First-principles data

Au solute at the Σ11 (332)/[1-10] symmetrical tilt grain boundary of bcc Mo, one solute atom per 0.93 nm² by RPBE (remark: only its sign in r2SCAN was checked against measurements) → Rice-Wang change in the work of separation per solute atom (negative if embrittling) (solute at its most stable site on either fracture surface) -0.95 eV
Mn on the Ru site at the coincidence interface between RuAl(110) and O-terminated α-quartz SiO2(0001), one solute atom per 1.26 nm², matched at 10:6 surface cells, rotated by 0°, SiO2 strained by 1.1% and -1% by RPBE (remark: the same calculation in r2SCAN missed its lab check; an idealized interface, with no sites tried inside the SiO2; the partner has distorted; the host has moments that may be an artifact; the interface was relaxed in a higher electronic state; the conductor would break within itself first; the fracture surfaces are metastable; the bare oxygen-rich face may have a lower form) → Rice-Wang change in the work of separation per solute atom (negative if embrittling) (solute on the RuAl fracture surface) 0.49 eV